First-principles data

formula, theory, remark, result
"InP/MgSe interface, (110) orientation, at the in-plane lattice constant of InP", HSE06 with spin–orbit coupling, -, valence-band offset (InP minus MgSe) 1.40 eV; calculated band gap of InP 1.38 eV; calculated band gap of MgSe 3.53 eV
Sc(0001) on K-terminated KMgF3(001), r²SCAN+rVV10, this method failed a lab check: a work of adhesion's change between two substrates, work of separation 0.630 J m⁻²; work of adhesion (lesser of the work of separation and twice the metal surface energy) 0.628 J m⁻²; equilibrium contact angle 126 deg
P63/mmc AuSn(10-11) on F-43m CdTe(100), r²SCAN+rVV10 with HSE06 band edges, this method failed a lab check: a barrier's change between two metals on one substrate, Schottky barrier height for electrons 0.484 eV; Schottky barrier height for holes 0.807 eV
L21 Co2MnSn(100)/cubic CaS(100) junction, r²SCAN+rVV10, -, closest atomic contact across the interface 2.58 Å; dipole-induced potential shift at the interface 1.79 eV
"InGaAs (In content 50%)/Al0.4375Ga0.5625As0.9375Sb0.0625 interface, (001) orientation, at the in-plane lattice constant of AlAs", HSE06 with spin–orbit coupling, -, conduction-band offset (Al0.4375Ga0.5625As0.9375Sb0.0625 minus In0.5Ga0.5As) 0.698 eV; valence-band offset (In0.5Ga0.5As minus Al0.4375Ga0.5625As0.9375Sb0.0625) 0.289 eV; calculated band gap of In0.5Ga0.5As 0.767 eV; calculated band gap of Al0.4375Ga0.5625As0.9375Sb0.0625 1.75 eV
Ru(10-11)/1L-PtSe2 junction, r²SCAN+rVV10 with HSE06 band edges, "the sheet didn't stay whole; this method failed a lab check: a barrier's change between two contacts, against spectra", Schottky barrier height for electrons 1.20 eV; Schottky barrier height for holes 0.539 eV
cubic SrMg(100)/cubic NaBr(100) junction, r²SCAN+rVV10, this method failed a lab check: work of separation, work of separation 0.458 J m⁻²
cubic ZnSe(110)/cubic ZrO2(110) junction, r²SCAN+rVV10, -, work of separation 0.685 J m⁻²; closest atomic contact across the interface 1.90 Å; dipole-induced potential shift at the interface 1.91 eV